{"compound": "tetragonal manganese sulfide (MnS)", "space_group": "P4_2/mnm, #136", "system": "at 5 GPa", "experimental value": "MnS (Fm-3m) at ambient pressure: density = 4.05 g/cm³ (298 K)", "method": "DFT-PBEsol", "lattice parameter along the a axis [Å]": 6.487, "length of lattice vector c [Å]": 3.419, "density [g/cm^3]": 4.016, "average nearest-neighbor distance [Å]": 2.243, "minimum first-shell coordination distance d_min of Mn [Å]": 2.243, "distance from Mn to its farthest first-shell neighbor [Å]": 2.243}